Q: What does DFT (PBEsol) give for LiBiSeTe (Pmn21) (+2% uniaxial strain along [001])?
A: The calculated bandgap is 0.9 eV.

Task: estimate the r2SCAN+rVV10 result for α-stannous sulfide.
Answer: calculated bandgap 1.1 eV
Measurements on it find a band gap of 1.08 eV (orthorhombic, single crystal, 300 K, indirect, optical absorption).

Task: estimate the DFT-LDA result for tetragonal ordered Mg0.5Zn0.5Se (P4/mmm) (shear strain of +6.75% between the [110] and [001] directions).
Answer: calculated bandgap 0.0 eV

Task: estimate the HSEsol result for tetragonal TaAs (tantalum monoarsenide) (I41md) (remark: doubtful: the step to a band edge, which was taken from another method's bands, may not hold here).
Answer: calculated bandgap 0.0 eV

Task: estimate the r2SCAN meta-GGA result for perovskite Ti3AlC (at 4 GPa).
Answer: calculated bandgap 0.0 eV

Task: estimate the HSE06@PBE result for monoclinic ordered Si2.5Ge0.5N4 (Pm).
Answer: calculated bandgap 5.4 eV

Q: What does HSE06@PBE give for monoclinic ordered Sn0.25Si0.75O2 (C2/m) (-3% biaxial (010) strain at constant perpendicular cell length)?
A: The calculated bandgap is 6.2 eV.

Task: estimate the PBE+D3(BJ) result for cubic AgCu2Sn (Fm-3m) (biaxially strained by +4.5% in the (111) plane).
Answer: calculated bandgap 0.0 eV